## rutile SnO2, clean (110) surface, ordered monolayer of the phosphonic acid C11H25O3P (R-PO(OH)2 → RPO3H* + H*, R = undecyl, H* on a surface anion)
r2SCAN+rVV10 on rev-vdW-DF2 geometries results
remark: not checked against measurements; sensitive to the slab's thickness; a small difference, which magnifies errors; at one density or more, a proton has passed between the heads, so the equation gives their average form; at one density or more, protons moved, so the layer isn't quite the equation's product
differential reaction energy per molecule from 2.33 to 3.11 molecules/nm² (negative = favorable): -3.0 eV

## bare tetragonal SrTiO3(001), SrO-ended, ordered monolayer of the alcohol C8H18O (R-OH → RO* + H*, R = octyl, H* on a surface anion)
optB88-vdW on rev-vdW-DF2 geometries results
remark: not checked against measurements; a small difference, which magnifies errors
differential reaction energy per molecule from 3.30 to 4.95 molecules/nm² (negative = favorable): -2.1 eV

## unmodified GaN (10-10) surface, ordered monolayer of the phosphonic acid C12H24F3O3P (R-PO(OH)2 → RPO3H* + H*, R = 12,12,12-trifluorododecyl, H* on a surface anion)
BEEF-vdW on rev-vdW-DF2 geometries results
remark: not checked against measurements; a small difference, which magnifies errors; at one density or more, protons moved, so the layer isn't quite the equation's product
differential reaction energy per molecule from 2.43 to 3.04 molecules/nm² (negative = favorable): -5.9 eV
differential reaction energy per molecule from 3.04 to 4.06 molecules/nm² (negative = favorable): -1.8 eV

## unmodified NiAl (110) surface, ordered monolayer of the carboxylic acid C3H6O2 (R-COOH → RCOO* + ½ H2, R = ethyl)
BEEF-vdW on rev-vdW-DF2 geometries results
remark: not checked against measurements; a small difference, which magnifies errors
differential reaction energy per molecule from 3.46 to 4.33 molecules/nm² (negative = favorable): -1.6 eV

## clean Ta(110) single-crystal surface, ordered monolayer of the alkyne C14H26 (R-C≡CH → RCC* + ½ H2, R = dodecyl)
r2SCAN+rVV10 on rev-vdW-DF2 geometries results
remark: not checked against measurements; a small difference, which magnifies errors
differential reaction energy per molecule from 3.72 to 4.35 molecules/nm² (negative = favorable): -4.5 eV
differential reaction energy per molecule from 4.35 to 5.21 molecules/nm² (negative = favorable): -4.7 eV

## clean Pt(111) single-crystal surface, ordered monolayer of the phosphonic acid C12H24F3O3P (R-PO(OH)2 → RPO3H* + ½ H2, R = 12,12,12-trifluorododecyl)
r2SCAN+rVV10 on rev-vdW-DF2 geometries results
remark: not checked against measurements; a small difference, which magnifies errors
differential reaction energy per molecule from 3.75 to 4.28 molecules/nm² (negative = favorable): -1.9 eV

## unmodified RuAl (110) surface, ordered monolayer of the thiol C18H38S (R-SH → RS* + ½ H2, R = octadecyl)
rev-vdW-DF2 results
remark: not checked against measurements; r2SCAN+rVV10's magnetism here may be an artefact; a small difference, which magnifies errors
differential reaction energy per molecule from 3.19 to 3.99 molecules/nm² (negative = favorable): -3.9 eV
differential reaction energy per molecule from 3.99 to 5.32 molecules/nm² (negative = favorable): -2.6 eV

## rutile TiO2, clean (110) surface, ordered monolayer of C6H6O (R-OH → RO* + H*, R = phenyl, H* on a surface anion)
r2SCAN+rVV10 on rev-vdW-DF2 geometries results
remark: not checked against measurements; sensitive to the slab's thickness; a small difference, which magnifies errors; at one density or more, not every molecule is bonded to the surface; at one density or more, protons moved, so the layer isn't quite the equation's product
differential reaction energy per molecule from 3.49 to 5.23 molecules/nm² (negative = favorable): -0.5 eV

## clean Rh(111) single-crystal surface, ordered monolayer of the carboxylic acid C12H22O2 (R-COOH → RCOO* + ½ H2, R = undec-10-enyl)
optB88-vdW on rev-vdW-DF2 geometries results
remark: not checked against measurements; a small difference, which magnifies errors
differential reaction energy per molecule from 4.02 to 4.60 molecules/nm² (negative = favorable): -2.5 eV
differential reaction energy per molecule from 4.60 to 5.36 molecules/nm² (negative = favorable): -1.7 eV

## clean Cu(110) single-crystal surface, ordered monolayer of the amine C8H19N (R-NH2 → RNH2*, R = octyl)
BEEF-vdW on rev-vdW-DF2 geometries results
remark: not checked against measurements; a thicker slab binds a little more weakly; a small difference, which magnifies errors
differential reaction energy per molecule from 3.72 to 4.46 molecules/nm² (negative = favorable): -0.3 eV
differential reaction energy per molecule from 4.46 to 5.58 molecules/nm² (negative = favorable): -0.8 eV

## clean wurtzite ZnO(10-10) slab, ordered monolayer of the carboxylic acid C7H6O2 (R-COOH → RCOO* + H*, R = phenyl, H* on a surface anion)
r2SCAN+rVV10 on rev-vdW-DF2 geometries results
remark: not checked against measurements; a small difference, which magnifies errors
differential reaction energy per molecule from 2.39 to 2.98 molecules/nm² (negative = favorable): -3.1 eV
differential reaction energy per molecule from 2.98 to 3.98 molecules/nm² (negative = favorable): -1.6 eV

## clean Ir(111) single-crystal surface, ordered monolayer of the phosphonic acid C10H6F17O3P (R-PO(OH)2 → RPO3H* + ½ H2, R = 1H,1H,2H,2H-perfluorodecyl)
rev-vdW-DF2 results
remark: not checked against measurements; a thicker slab probably binds a little more strongly; a small difference, which magnifies errors
differential reaction energy per molecule from 2.24 to 2.62 molecules/nm² (negative = favorable): -2.0 eV
differential reaction energy per molecule from 2.62 to 3.14 molecules/nm² (negative = favorable): -3.0 eV